DFT results

crystal  space group  system  theory  remark  result  lab value
γ-InSe  -  -  PBE+D3(BJ)  -  volumetric mass density 5.500 g cm⁻³; nearest-neighbor distance averaged over all atoms 2.661 angstrom; cell parameter a 4.035 angstrom; unit-cell parameter c 24.89 angstrom; min. NN distance for In 2.660 angstrom  density = 5.59 g/cm³ (rhombohedral), a = 4 Å (rhombohedral, X-ray diffraction)
AlGaInN3  P3m1, trigonal  under biaxial strain of +1.5% in the (11-20) plane, other dimensions fixed  DFT (PBE)  -  static dielectric constant ε0 72  -
Nb8CN7  C2/m, monoclinic  ε_[100] = +0.5%, uniaxial  PET-OMAD-S (machine-learned potential)  -  V/N 11 Å3/atom  -
InAlSc2N4  Fmmm, orthorhombic  -  DFT (PBEsol)  doubtful  reciprocal of the direction-averaged inverse hole effective mass 0.690 m_0  -